isolated Al adatom at an Zn-alloyed B-type step edge on Al(111) (Zn in alternate edge sites) / RPBE (remark: the adatom is metastable, as it's lower once it enters or rearranges the surface; the added element's arrangement is assumed) / energy at the step's foot relative to the terrace -0.524 eV
stepped Ir(100) surface with a single Bi adatom at a close-packed step / r2SCAN+rVV10 / energy at the step's foot relative to the terrace 0.087 eV